NdBN2 [P21] by r²SCAN+rVV10 (remark: 4f moments left out) => magnetic moment per atom 0.00 μB/atom
B2Ir3Th [P6/mmm, hexagonal] by r2SCAN meta-GGA (remark: the magnetic order is undecided) => largest local moment 0.10 Bohr magnetons, magnetic polarization J 0.00 T, absolute value of the spin polarization at E_F 0.00 %, FM stabilisation energy against the most favourable competing order -3 meV per magnetic atom